Calculations on chalcopyrite ZnSiSb2 with r2SCAN yield a calculated derivative of the energy gap with respect to ln V of -2.18 eV, a band gap pressure coefficient of 38.2 meV per GPa and a calculated direct-gap volume deformation potential a_V of -6.92 eV.
With r²SCAN+U, we obtain for perovskite CrCaO3 a calculated derivative of the energy gap with respect to ln V of 0.21 eV, a band gap pressure coefficient of -1.1 meV per GPa, a calculated direct-gap volume deformation potential a_V of -0.09 eV and a relative increase in magnetic moments upon 1% volume expansion of 0.56 %.